First-principles data

Compound  Symmetry  Case  Theory  Result
SiPoO4  I41/amd  -  r2SCAN  EST (hole) 0.34 eV; hole polaron level above the VBM 1.98 eV
CaMgZr12O26  R-3  F on O's site  the study of a defect in HSE06 (with r2SCAN+rVV10's lattice and size correction)  dopant donor ionisation energy from the conduction-band edge calculated with HSE06 0.68 eV; HSE06 acceptor ionisation energy of the defect, measured from the top of the valence band 4.79 eV; HSE06-calculated depth ΔE of the deepest defect level from the closer of Ec and Ev 0.68 eV